DFT results

With RPBE//rev-vdW-DF2, we obtain for HI adsorbed on Mo(110) precovered with 2.9 (CH3)3CN per nm² (1.75 nm² cell) (remark: the same calculation in rev-vdW-DF2 missed its lab check on clean surfaces; an adsorbed state may be short-lived; the clean surface's cell may differ in width) an adsorption energy difference from the bare surface (positive if weaker) of 0.76 eV.

Calculations on chd adsorbed on Ru(0001) precovered with 1.3 cod per nm² (1.59 nm² cell, chd: 1,3-cyclohexadiene, cod: 1,5-cyclooctadiene) with rev-vdW-DF2 (remark: this method missed its lab check on clean surfaces; an adsorbed state may be short-lived; the clean surface's cell may differ in width) yield an adsorption energy difference from the bare surface (positive if weaker) of 0.43 eV.